Calculated properties

crystal; space group; case; theory; remark; result
C₆H₉N₅Pd; P1̄; -; r2SCAN+rVV10; -; calculated VBM–CBM gap 3.41 eV
Sn2S3Se; P3m1; -; rev-vdW-DF2; -; hole effective mass m_h* harmonically averaged over directions 0.441 mₑ
V4MnMo3; Im-3m; -; optB88-vdW; -; DOS within ~0.4 eV of E_F 0.712 states/eV per atom
SeO2; Pmc21; at 2 GPa; HSE06+D3; -; "distance from O to its farthest first-shell neighbor 1.787 Å; (V − V_0)/V_0 -8.002 %"
Pd7Au; Fm-3m; -; RPA@r2SCAN; -; formation energy -0.06 eV per atom
sodium ferrate(V); I4/mmm; -; HSE06 hybrid DFT; not the ground state; formation energy -1.20 eV per atom
Ce2O2Cl5; Cmmm; -; DFT (PBEsol); -; formation energy -2.14 eV per atom
La2Co2Ga; R-3m; -; HSE06 hybrid DFT; -; formation energy 0.00 eV per atom
MnCr₂GeS₆; R3; R3 atomic arrangement with 100% mixed pairs; r2SCAN meta-GGA; doubtful: the gap is so narrow that the bands may be crossed or inverted; calculated VBM–CBM gap 0.14 eV
IrCo₄Ag₃; P3m1; -; DFT (PBEsol); -; "a-axis length 2.665 Å; c lattice constant 17.32 Å; density 11.71 g/cm³; ⟨d_NN⟩ 2.520 Å"
La₂NiCuSi₄; Amm2; -; r2SCAN meta-GGA; -; "a-axis length 4.101 Å; b lattice parameter 4.249 Å; c lattice constant 16.81 Å; density 5.810 g/cm³; ⟨d_NN⟩ 2.555 Å"
ScB₆As₇; R3; keeping the AlB₆As₇ lattice; r2SCAN meta-GGA; -; calculated VBM–CBM gap 1.25 eV